According to r²SCAN + SOC, NaPd3Si2 (space group Imm2) (r2SCAN structure, axes c < a < b) has a ⟨v_F⟩ of 5.64 ×10⁵ m/s.
At the LAK level, In2LiRh (space group Fm-3m) (after r2SCAN structural relaxation) shows a ⟨v_F⟩ of 10.0 ×10⁵ m/s.
At the LAK level, BiK2Sn (space group Pbcm) (DFT-r2SCAN optimised structure, c_0 < a_0 < b_0) (remark: without dispersion, so weakly bound layers or chains may lie too far apart) shows a ⟨v_F⟩ of 7.64 ×10⁵ m/s.
According to DFT-HSE06, AuMg3 (space group P-3c1) (after r2SCAN structural relaxation) has a ⟨v_F⟩ of 10.6 ×10⁵ m/s.